Mo (space group Im-3m), ordered alloy with Bi on 1 of 16 Mo sites, neutral Mo15Bi cell of symmetry Pm-3m, in tension along [100], other stresses relaxed by RPBE (remark: not checked against measurements; earlier instabilities weren't tested) → ideal tensile strength σ$_{ideal}$ at the first Cauchy stress maximum 18.8 GPa, engineering strain corresponding to the ideal tensile strength 12.5 %, ideal tensile strength change (σ$_{alloy}$ − σ$_{host}$)/σ$_{host}$ -31.4 %
fcc Al Σ7 (321)[$\bar{1}$11] symmetric tilt GB with Cd substituted for Al, coverage of 1 Cd per 0.30 nm² of grain boundary, strained in tension perpendicular to the boundary at 0 K without Poisson contraction, 52-site bicrystal supercell with a smallest lateral dimension of 4.9 Å and boundaries separated by 14 Å by PBEsol (remark: not checked against measurements; usually a few % past an instability) → theoretical tensile strength from the maximum of the normal stress–strain curve 8.0 GPa
Σ3 (11-1)/(-1-15)[1-10] asymmetric tilt grain boundary in fcc Cu, bicrystal model of 39 sites under tension normal to the boundary plane, in-plane strain held at zero, 0 K, min. width 2.5 Å, boundary-to-boundary distance 14 Å, 450 eV basis cutoff by PBEsol (remark: not checked against measurements; a rearranged structure's, as it gave way in part first, so it may depend much on the loading steps; usually a few % past an instability) → theoretical tensile strength from the maximum of the normal stress–strain curve 19.4 GPa
tetragonal TiO$_{2}$ (space group P4$_{2}$/mnm), rutile-type, pulled along [100] with all other stress components at zero by RPBE (remark: the same calculation in r2SCAN missed its lab check; in r2SCAN an instability sets in before the peak) → ideal tensile strength σ$_{ideal}$ at the first Cauchy stress maximum 24.4 GPa
Si2N2O (space group Cmc21), sinoite structure, axes c < b < a, in tension along [001], other stresses relaxed by r²SCAN (remark: this method missed its lab check) → ideal tensile strength σ$_{ideal}$ at the first Cauchy stress maximum 48.8 GPa, ideal strength normalized by Young's modulus 0.147
AlN (space group F-43m), in tension along [111], other stresses relaxed by HSE06 on r2SCAN geometries (remark: the same calculation in r2SCAN missed its lab check) → theoretical tensile strength (estimated at the strain of the r2SCAN stress peak) 43.0 GPa
SiO2 (space group P42/mnm), rutile-type structure, in tension along [100], other stresses relaxed by HSE06 on r2SCAN geometries (remark: the same calculation in r2SCAN missed its lab check; in r2SCAN an instability sets in before the peak) → theoretical tensile strength (estimated at the strain of the r2SCAN stress peak) 35.7 GPa
trigonal HfS$_{2}$ (space group P$\bar{3}$m1), 1T, uniaxial stress, tensile along [10$\bar{1}$0], other stress components fully relaxed by optB88-vdW (remark: the same calculation in r2SCAN+rVV10 missed its lab check; in r2SCAN+rVV10 an instability sets in before the peak) → ideal tensile strength σ$_{ideal}$ at the first Cauchy stress maximum 16.7 GPa
InP (space group F$\bar{4}$3m), ordered Sb-for-P substitution (1 per 8 P sites), charge-neutral In$_{8}$P$_{7}$Sb cell with F$\bar{4}$3m symmetry, under [111] uniaxial tensile stress, remaining stresses zero by r²SCAN (remark: not checked against measurements; earlier instabilities weren't tested) → ideal tensile strength σ$_{ideal}$ at the first Cauchy stress maximum 11.2 GPa, engineering strain corresponding to the ideal tensile strength 15 %, ideal tensile strength change (σ$_{alloy}$ − σ$_{host}$)/σ$_{host}$ -11.1 %
cubic GaSb (space group F$\bar{4}$3m), tensile loading in the [210] direction, uniaxial stress state by r²SCAN (remark: this method missed its lab check) → ideal tensile strength σ$_{ideal}$ at the first Cauchy stress maximum 10.0 GPa, ideal strength normalized by Young's modulus 0.129